First-principles data

## C at the Σ3 (110) twist grain boundary in bcc W, interstitial, 2.35 solute atoms per nm²
r²SCAN + Landauer transport results
remark: this method missed its lab check on pure metals' clean boundaries; the functionals differ widely on the added resistance; may not be converged
Δγ_GB (specific resistance change from the clean GB): -0.14 fΩ m²
AR: 1.37 fΩ m²
mean electron reflectance: 52.3 %
Landauer conductance divided by cross-sectional area: 0.3828 ×10¹⁵ S/m²